DFT results

Fr3HI2 [P-3m1, trigonal] | r2SCAN meta-GGA | average volume per atom 52.7 A^3/atom
MnCu3Al2 [P4/mmm, tetragonal], constrained to the MnRu3Al2 lattice | DFT (PBEsol) | calculated band gap 0.00 eV
Ti2S3Se [Pm] | r2SCAN+D3(BJ) | theoretical density 3.785 g/cm3 | mean distance to the closest neighbouring atom 2.433 Å | a-axis length 5.815 Å | b-axis length 3.434 Å | unit-cell edge length c 5.951 Å | β (conventional cell) 90.08 °
RuPt4NiSi4 [Amm2, orthorhombic], uniaxially strained by +0.5% along [100] | WC | D(E) averaged from about 0.2 eV below to about 0.2 eV above EF 0.483 states/eV per atom
W3VS6Se2 [P3m1, trigonal], under 4 GPa pressure | HSE03 | maximum atom-resolved spin moment 0.946 Bohr magnetons
C10H12P2O4 [P-1, triclinic], under 0.5 GPa pressure | DFT-LDA | calculated band gap 3.63 eV
Ruddlesden-Popper Sr2SnO4 [I4/mmm, tetragonal], uniaxially strained by -3% along [110] | HSE06 hybrid DFT | a-axis length 4.019 Å | unit-cell edge length c 12.70 Å | theoretical density 5.798 g/cm3 | mean distance to the closest neighbouring atom 2.142 Å | minimum first-shell distance around Sn 2.009 Å | longest Sn–neighbour distance in the first coordination sphere 2.069 Å [measured: unstrained Sr2SnO4 (K2MgF4 type, I4/mmm): a = 4.037, c = 12.53 Å]
layered perovskite Ca3Ti2O7, under 5 GPa pressure | r2SCAN meta-GGA | longest O–neighbour distance in the first coordination sphere 1.971 Å | change in cell volume -2.823 %
POBr3 [Pmn21, orthorhombic], constrained to the POCl3 lattice | rev-vdW-DF2 (remark: doubtful) | average electron effective mass 1.15 m_e
Au5Pd2Zn [I4/mmm] | DFT-LDA | D(E) averaged from about 0.2 eV below to about 0.2 eV above EF 0.381 states/eV per atom
LaCoAlGa [Cmc21, orthorhombic] | TM | D(E) averaged from about 0.2 eV below to about 0.2 eV above EF 0.442 states/eV per atom
BaGa2PbO6 [R-3] | DFT (PBEsol) | formation enthalpy -1.84 eV per atom